Computed values

r2SCAN+D3(BJ) predicts that ZrPtS2Se2 (P3m1) has a density of 6.391 g/cm³, a mean nearest-neighbour (NN) spacing of 2.520 Å, a cell parameter a of 3.670 Å, a c lattice constant of 11.32 Å and a ⟨d$_{NN}$⟩ (Zr site, 6-fold coordination) of 2.615 Å.
r2SCAN gives Ta$_{2}$NbMo$_{3}$ (R$\bar{3}$m, #166) a density of 11.85 g/cm³, a mean nearest-neighbour (NN) spacing of 2.781 Å, a cell parameter a of 5.246 Å, a c lattice constant of 13.10 Å and a ⟨d$_{NN}$⟩ (Ta site, 16-fold coordination) of 3.130 Å.
r2SCAN gives Mg$_{2}$HfZrPt$_{4}$ (P4/mmm, #123) a density of 13.30 g/cm³, a mean nearest-neighbour (NN) spacing of 2.808 Å, a cell parameter a of 4.568 Å, a c lattice constant of 6.571 Å and a ⟨d$_{NN}$⟩ (Pt site, 8-fold coordination) of 2.814 Å.
r2SCAN gives FeGaSi (F-43m) (remark: doubtful: a missing or small moment may come from starting with too little spin, or none) a density of 6.165 g/cm³, a mean nearest-neighbour (NN) spacing of 2.378 Å, a cell parameter a of 5.491 Å and a ⟨d$_{NN}$⟩ (Si site, 4-fold coordination) of 2.378 Å.
r2SCAN gives RuSi (Pnma, #62) a density of 7.986 g/cm³, a mean nearest-neighbour (NN) spacing of 2.437 Å, a cell parameter a of 5.734 Å, a lattice parameter b of 2.963 Å, a c lattice constant of 6.323 Å and a shortest Ru nearest-neighbor distance of 2.437 Å. When RuSi (FeSi type, P213) is measured, the density is 8.25 g/cm³.
r2SCAN gives Ca2AgPt3 (R-3m) a density of 11.12 g/cm³, a mean nearest-neighbour (NN) spacing of 2.879 Å, a cell parameter a of 5.484 Å, a c lattice constant of 13.30 Å and a ⟨d$_{NN}$⟩ (Ag site, 6-fold coordination) of 2.724 Å.
r2SCAN predicts that Ba4BiTaO8 (Cmmm) has a density of 7.128 g/cm³, a mean nearest-neighbour (NN) spacing of 2.233 Å, a cell parameter a of 6.038 Å, a lattice parameter b of 13.48 Å, a c lattice constant of 6.112 Å and a ⟨d$_{NN}$⟩ (Ta site, 6-fold coordination) of 1.995 Å.
r2SCAN gives rock salt PbTe (uniaxial [110] strain of +0.75%) a density of 7.946 g/cm³, a mean nearest-neighbour (NN) spacing of 3.267 Å, a shortest Te nearest-neighbour distance of 3.267 Å, a longest Te–neighbour distance in the first coordination sphere of 3.273 Å and a ⟨ε$_{⊥}$⟩ of -0.227 %. In the lab, unstrained PbTe (cubic, Fm-3m) shows a density of 8242 kg/m³ (300 K).
r2SCAN gives Pb$_{2}$Ge$_{3}$ (Imma, #74) a density of 6.998 g/cm³, a mean nearest-neighbour (NN) spacing of 2.614 Å, a cell parameter a of 4.271 Å, a lattice parameter b of 4.396 Å, a c lattice constant of 31.97 Å and a ⟨d$_{NN}$⟩ (Pb site, 4-fold coordination) of 2.794 Å.
HSE06 gives Lu$_{2}$S$_{2}$Se (Immm, #71) a density of 6.289 g/cm³, a mean nearest-neighbour (NN) spacing of 2.699 Å, a cell parameter a of 3.941 Å, a lattice parameter b of 5.288 Å, a c lattice constant of 12.49 Å and a ⟨d$_{NN}$⟩ (Lu site, 6-fold coordination) of 2.721 Å.
HSE06 predicts that Ca$_{2}$Sn$_{3}$PbTe$_{6}$ (C2, #5) has a density of 5.922 g/cm³, a mean nearest-neighbour (NN) spacing of 3.180 Å, a cell parameter a of 7.837 Å, a lattice parameter b of 13.63 Å, a c lattice constant of 7.837 Å and a conventional unit cell angle β of 109.3 °.
r2SCAN predicts that Ru$_{2}$AlGe (P4/mmm, #123) has a density of 9.430 g/cm³, a mean nearest-neighbour (NN) spacing of 2.584 Å, an avg. distance from Al to its 8 NNs of 2.584 Å and an avg. distance from Ge to its 8 NNs of 2.584 Å.